Calculated properties

When SnSiO$_{4}$ (space group Pnc2) is calculated with PBE+D3 (remark: doubtful: it includes the strain energy of another functional's geometry), the ΔH$_{f}$ is -1.95 eV atom⁻¹.
When Sc$_{5}$InN$_{6}$ (space group C2/m) is calculated with optB88-vdW (remark: doubtful: it includes the strain energy of another functional's geometry), the ΔH$_{f}$ is -1.79 eV atom⁻¹.
When a two-dimensional structure of Al$_{5}$GaTe$_{3}$Se$_{3}$ is calculated with r2SCAN, the ΔH$_{f}$ is -0.62 eV atom⁻¹.
When Ta$_{2}$Nb$_{2}$AsP$_{3}$ (space group Cm) is calculated with PBEsol, the ΔH$_{f}$ is -0.97 eV atom⁻¹.
When a two-dimensional structure of hexagonal GaTe (space group P6$_{3}$/mmc) (1 layer) is calculated with PET-OMat-S (machine-learned potential) (remark: doubtful: it includes the strain energy of another functional's geometry), the ΔH$_{f}$ is -0.36 eV atom⁻¹.
When Sb$_{4}$S$_{3}$Se$_{3}$ (space group Pmn2$_{1}$) is calculated with LDA (remark: doubtful: it includes the strain energy of another functional's geometry), the ΔH$_{f}$ is -0.31 eV atom⁻¹.
We ran BLYP+D3 on Cd$_{2}$Zn$_{6}$S$_{6}$TeSe (space group Pm) and found that its ΔH$_{f}$ is -0.85 eV atom⁻¹.
We ran PET-OMAD-S (machine-learned potential) on Hf$_{3}$TiC$_{4}$ (space group Cmmm) and found that its ΔH$_{f}$ is -0.95 eV atom⁻¹.
We ran PBE on Cr2MoB12 (space group Immm) (remark: doubtful: it includes the strain energy of another functional's geometry) and found that its ΔH$_{f}$ is -0.24 eV atom⁻¹.
We ran PBEsol+D3(BJ)-ATM on 1T-TiTe$_{2}$ (space group P-3m1) and found that its ΔH$_{f}$ is -0.73 eV atom⁻¹. In the lab, it shows a formation enthalpy of -0.736 eV/atom.
When δ-Ni$_{3}$Sb is calculated with vdW-DF2 (remark: doubtful: it includes the strain energy of another functional's geometry), the ΔH$_{f}$ is 0.19 eV atom⁻¹. In experiments on it, the formation enthalpy is -75.3 kJ/mol (δ).
When Li$_{2}$AgCd (space group F-43m) is calculated with SevenNet-0 (machine-learned potential), the ΔH$_{f}$ is -0.25 eV atom⁻¹.